Calculated properties

* Ga3Mg2Ni4 (Cmce, orthorhombic): DFT-r2SCAN imaginary dielectric function ε2 (interband only) at 0.5 eV 117, imaginary dielectric function ε2 (interband only) at 0.75 eV 67, imaginary dielectric function ε2 (interband only) at 1 eV 43, imaginary dielectric function ε2 (interband only) at 1.25 eV 27, imaginary dielectric function ε2 (interband only) at 1.5 eV 20, imaginary dielectric function ε2 (interband only) at 2 eV 13
* AgAl2InSc4 (R-3m, rhombohedral): DFT-r2SCAN imaginary dielectric function ε2 (interband only) at 3 eV 13, imaginary dielectric function ε2 (interband only) at 5 eV 7.2
* niobium indium carbide (R-3m, rhombohedral): DFT-r2SCAN imaginary dielectric function ε2 (interband only) at 0.5 eV 48, imaginary dielectric function ε2 (interband only) at 0.75 eV 38, imaginary dielectric function ε2 (interband only) at 1 eV 35, imaginary dielectric function ε2 (interband only) at 1.25 eV 23, imaginary dielectric function ε2 (interband only) at 1.5 eV 20, imaginary dielectric function ε2 (interband only) at 2 eV 16
* MgRuTh2Tl (P21/m, monoclinic): DFT-r2SCAN imaginary dielectric function ε2 (interband only) at 3 eV 14, imaginary dielectric function ε2 (interband only) at 5 eV 8.9
* InSnTe3 (C2/m): r²SCAN+rVV10 imaginary dielectric function ε2 (interband only) at 0.5 eV 10, imaginary dielectric function ε2 (interband only) at 0.75 eV 16, imaginary dielectric function ε2 (interband only) at 1 eV 12, imaginary dielectric function ε2 (interband only) at 1.25 eV 9.3, imaginary dielectric function ε2 (interband only) at 1.5 eV 12, imaginary dielectric function ε2 (interband only) at 2 eV 15
* AuCa2Cu3Ge4 (P-4m2, tetragonal): DFT-r2SCAN imaginary dielectric function ε2 (interband only) at 0.5 eV 43, imaginary dielectric function ε2 (interband only) at 0.75 eV 38, imaginary dielectric function ε2 (interband only) at 1 eV 23, imaginary dielectric function ε2 (interband only) at 1.25 eV 27, imaginary dielectric function ε2 (interband only) at 1.5 eV 20, imaginary dielectric function ε2 (interband only) at 2 eV 7.8
* Al3GeNi4 (R3, rhombohedral): DFT-r2SCAN imaginary dielectric function ε2 (interband only) at 0.5 eV 6.4, imaginary dielectric function ε2 (interband only) at 0.75 eV 14, imaginary dielectric function ε2 (interband only) at 1 eV 32, imaginary dielectric function ε2 (interband only) at 1.25 eV 30, imaginary dielectric function ε2 (interband only) at 1.5 eV 20, imaginary dielectric function ε2 (interband only) at 2 eV 25
* AgIn4Sn4 (I-42m, tetragonal): DFT-r2SCAN imaginary dielectric function ε2 (interband only) at 3 eV 5.2, imaginary dielectric function ε2 (interband only) at 5 eV 3.5
* Ga5RuSc6 (Cmmm, orthorhombic): DFT-r2SCAN imaginary dielectric function ε2 (interband only) at 3 eV 18, imaginary dielectric function ε2 (interband only) at 5 eV 8.3
* RhRu5Sc6 (Immm, orthorhombic): DFT-r2SCAN imaginary dielectric function ε2 (interband only) at 0.5 eV 29, imaginary dielectric function ε2 (interband only) at 0.75 eV 13, imaginary dielectric function ε2 (interband only) at 1 eV 5.3, imaginary dielectric function ε2 (interband only) at 1.25 eV 4.6, imaginary dielectric function ε2 (interband only) at 1.5 eV 4.8, imaginary dielectric function ε2 (interband only) at 2 eV 8.7
* PdPt4Zr (C2/m, monoclinic): DFT-r2SCAN imaginary dielectric function ε2 (interband only) at 3 eV 15, imaginary dielectric function ε2 (interband only) at 5 eV 9.2
* La2RuZn6 (C2/m, monoclinic): DFT-r2SCAN imaginary dielectric function ε2 (interband only) at 0.5 eV 56, imaginary dielectric function ε2 (interband only) at 0.75 eV 51, imaginary dielectric function ε2 (interband only) at 1 eV 40, imaginary dielectric function ε2 (interband only) at 1.25 eV 36, imaginary dielectric function ε2 (interband only) at 1.5 eV 32, imaginary dielectric function ε2 (interband only) at 2 eV 21
* In2Pt8Sb (P4/mmm, tetragonal): DFT-r2SCAN imaginary dielectric function ε2 (interband only) at 0.5 eV 30, imaginary dielectric function ε2 (interband only) at 0.75 eV 20, imaginary dielectric function ε2 (interband only) at 1 eV 37, imaginary dielectric function ε2 (interband only) at 1.25 eV 59, imaginary dielectric function ε2 (interband only) at 1.5 eV 62, imaginary dielectric function ε2 (interband only) at 2 eV 34
* Al5Co2PdTi2 (P4/mbm, tetragonal): DFT-r2SCAN imaginary dielectric function ε2 (interband only) at 3 eV 15, imaginary dielectric function ε2 (interband only) at 5 eV 9.4
* AsLa5Se4 (I4/mmm, tetragonal): r²SCAN+rVV10 imaginary dielectric function ε2 (interband only) at 0.5 eV 13, imaginary dielectric function ε2 (interband only) at 0.75 eV 3.7, imaginary dielectric function ε2 (interband only) at 1 eV 2.1, imaginary dielectric function ε2 (interband only) at 1.25 eV 1.4, imaginary dielectric function ε2 (interband only) at 1.5 eV 1.5, imaginary dielectric function ε2 (interband only) at 2 eV 2.6
* Au3LaZn9 (C2/m, monoclinic): DFT-r2SCAN imaginary dielectric function ε2 (interband only) at 0.5 eV 170, imaginary dielectric function ε2 (interband only) at 0.75 eV 80, imaginary dielectric function ε2 (interband only) at 1 eV 42, imaginary dielectric function ε2 (interband only) at 1.25 eV 33, imaginary dielectric function ε2 (interband only) at 1.5 eV 25, imaginary dielectric function ε2 (interband only) at 2 eV 17
* Ca4GaSn (C2/c): DFT-r2SCAN imaginary dielectric function ε2 (interband only) at 0.5 eV 18, imaginary dielectric function ε2 (interband only) at 0.75 eV 19, imaginary dielectric function ε2 (interband only) at 1 eV 20, imaginary dielectric function ε2 (interband only) at 1.25 eV 20, imaginary dielectric function ε2 (interband only) at 1.5 eV 19, imaginary dielectric function ε2 (interband only) at 2 eV 15
* Ag4Al5La2 (Fmmm, orthorhombic): DFT-r2SCAN imaginary dielectric function ε2 (interband only) at 0.5 eV 52, imaginary dielectric function ε2 (interband only) at 0.75 eV 43, imaginary dielectric function ε2 (interband only) at 1 eV 35, imaginary dielectric function ε2 (interband only) at 1.25 eV 32, imaginary dielectric function ε2 (interband only) at 1.5 eV 28, imaginary dielectric function ε2 (interband only) at 2 eV 25
* GaMg2RhSr (P4/mmm, tetragonal): DFT-r2SCAN imaginary dielectric function ε2 (interband only) at 3 eV 13, imaginary dielectric function ε2 (interband only) at 5 eV 4.6
* BaLa2Ta2N6 (I4/mmm): DFT-r2SCAN imaginary dielectric function ε2 (interband only) at 3 eV 4.2, imaginary dielectric function ε2 (interband only) at 5 eV 7.5
* Nb5PdTa4 (P4/mmm, tetragonal): DFT-r2SCAN imaginary dielectric function ε2 (interband only) at 0.5 eV 120, imaginary dielectric function ε2 (interband only) at 0.75 eV 64, imaginary dielectric function ε2 (interband only) at 1 eV 41, imaginary dielectric function ε2 (interband only) at 1.25 eV 33, imaginary dielectric function ε2 (interband only) at 1.5 eV 24, imaginary dielectric function ε2 (interband only) at 2 eV 21
* RhHfTe4 (P2/m): r²SCAN+rVV10 imaginary dielectric function ε2 (interband only) at 0.5 eV 9.2, imaginary dielectric function ε2 (interband only) at 0.75 eV 15, imaginary dielectric function ε2 (interband only) at 1 eV 11, imaginary dielectric function ε2 (interband only) at 1.25 eV 9.4, imaginary dielectric function ε2 (interband only) at 1.5 eV 10, imaginary dielectric function ε2 (interband only) at 2 eV 15
* Ca4Pd3 (R-3m, rhombohedral): DFT-r2SCAN imaginary dielectric function ε2 (interband only) at 3 eV 5.3, imaginary dielectric function ε2 (interband only) at 5 eV 4.0
* Ag3Mg2Sc (P4/mmm, tetragonal): DFT-r2SCAN imaginary dielectric function ε2 (interband only) at 3 eV 9.7, imaginary dielectric function ε2 (interband only) at 5 eV 3.4
* Ga4Pt2Zn (R-3m, rhombohedral): DFT-r2SCAN imaginary dielectric function ε2 (interband only) at 3 eV 12, imaginary dielectric function ε2 (interband only) at 5 eV 5.7
* Ni6PY12 (Im-3, cubic): DFT-r2SCAN imaginary dielectric function ε2 (interband only) at 3 eV 14, imaginary dielectric function ε2 (interband only) at 5 eV 5.3
* CoHfRhZr (F-43m, cubic): DFT-r2SCAN imaginary dielectric function ε2 (interband only) at 3 eV 14, imaginary dielectric function ε2 (interband only) at 5 eV 14
* Al3Cu2IrZr3 (P-62m, hexagonal): DFT-r2SCAN imaginary dielectric function ε2 (interband only) at 3 eV 12, imaginary dielectric function ε2 (interband only) at 5 eV 10
* HfCoNiCu (Pmmm): DFT-r2SCAN imaginary dielectric function ε2 (interband only) at 3 eV 24, imaginary dielectric function ε2 (interband only) at 5 eV 8.4
* AuSn3Y2 (Fmmm, orthorhombic): DFT-r2SCAN imaginary dielectric function ε2 (interband only) at 0.5 eV 59, imaginary dielectric function ε2 (interband only) at 0.75 eV 30, imaginary dielectric function ε2 (interband only) at 1 eV 31, imaginary dielectric function ε2 (interband only) at 1.25 eV 30, imaginary dielectric function ε2 (interband only) at 1.5 eV 29, imaginary dielectric function ε2 (interband only) at 2 eV 25
* CuScTe2 (P2/m, monoclinic): r²SCAN+rVV10 imaginary dielectric function ε2 (interband only) at 0.5 eV 0.04, imaginary dielectric function ε2 (interband only) at 0.75 eV 0.51, imaginary dielectric function ε2 (interband only) at 1 eV 4.3, imaginary dielectric function ε2 (interband only) at 1.25 eV 9.5, imaginary dielectric function ε2 (interband only) at 1.5 eV 13, imaginary dielectric function ε2 (interband only) at 2 eV 11
* Lu2Ni12P7 (P-6, hexagonal): DFT-r2SCAN imaginary dielectric function ε2 (interband only) at 0.5 eV 92, imaginary dielectric function ε2 (interband only) at 0.75 eV 47, imaginary dielectric function ε2 (interband only) at 1 eV 40, imaginary dielectric function ε2 (interband only) at 1.25 eV 28, imaginary dielectric function ε2 (interband only) at 1.5 eV 20, imaginary dielectric function ε2 (interband only) at 2 eV 14